Task: estimate the transition-state theory on optB88-vdW//r²SCAN+rVV10 result for the reaction MoCl5 → MoCl4* + Cl* at a full inhibitor layer of C6H6 (bound by C6H6 → C6H5* + ½ H2; 2.6 per nm²), less one molecule per cell, on bare Mo(110) (1.54 nm² cell, gas at 10 Pa) (remark: not checked against measurements; no saddle was found; the products lie above the transition state; with estimated vibrations).
Answer: log10 of the forward rate per site in s⁻¹, ignoring the reverse reaction (400 °C) 4.1

Task: estimate the transition-state theory on optB88-vdW//r²SCAN+rVV10 result for the reaction BuPO3H2 → PC4H10O3* + H* (BuPO3H2 = butylphosphonic acid) on AlN(0001) with 75% of the surface Al atoms bearing NH2 and 25% bearing NH3 (1.00 nm² surface unit cell, gas-phase pressure of 10 Pa) (remark: r2SCAN+rVV10 missed its lab check on sticking probabilities; no saddle was found; the polar slab has an unscreened field).
Answer: log10 of the forward rate per site in s⁻¹, ignoring the reverse reaction (250 °C) 4.3

Task: estimate the transition-state theory on rev-vdW-DF2//r²SCAN+rVV10 result for the reaction pyridine → C5H5N(H)* (in which the surface's O-H bond parts, with what it took from the surface in brackets) on amorphous TiO2 surface with an OH density of 4.1 nm⁻² (1.46 nm² surface unit cell, gas-phase pressure of 10 Pa) (remark: this method missed its lab check on sticking probabilities; no saddle was found; one patch of a glass that a learned potential made).
Answer: log10 of the forward rate per site in s⁻¹, ignoring the reverse reaction (250 °C) 4.4

Task: estimate the transition-state theory on r²SCAN+rVV10 result for the reaction MoO2Cl2 → MoO2Cl* + Cl* at a full inhibitor layer of butanethiol (bound by BuSH → C4H9S* + H*; 5.1 per nm²), less one molecule per cell, on bare C54-TiSi2(001) (1.57 nm² cell, gas at 10 Pa) (remark: not checked against measurements; from a constrained structure, not a true saddle; the slab has a lower form; with estimated vibrations).
Answer: log10 of the forward rate per site in s⁻¹, ignoring the reverse reaction (400 °C) 4.2